Compound & Space group & Theory & Result \\
\hline
FeY$_2$KO$_5$ & Immm & r2SCAN+U & theoretical density 4.80 g/cm3; energy relative to competing phases 43 meV/atom \\
AgRbCl$_3$ & I4/mmm & r2SCAN+rVV10 & theoretical density 3.86 g/cm3; energy relative to competing phases -31 meV/atom; atomization energy per atom 2.95 eV atom⁻¹; density of states at the Fermi level 0.21 per eV per atom \\
SnLuLi & F-43m & DFT-r2SCAN & theoretical density 7.44 g/cm3; atomization energy per atom 3.49 eV atom⁻¹; density of states at the Fermi level 0.121 per eV per atom \\
ReLiO$_2$F$_4$ & C222$_1$ & DFT-r2SCAN & theoretical density 4.16 g/cm3; energy relative to competing phases 35 meV/atom; atomization energy per atom 4.69 eV atom⁻¹ \\